First-principles data

α-cristobalite SiO2(101) with 2.4 OSiMe3 and 2.4 OH per nm², S atom (in COS; bonded to C) of reacted COS (turned into C2H3OS (with CH3 from the slab, on Si)), coverage 0.61 per nm² by r²SCAN+rVV10 (remark: one of several forms of this termination; other products may be lower) => d(S–C) 1.64 angstrom, z − z(top heavy atom of the adsorbate-free surface) 1.5 angstrom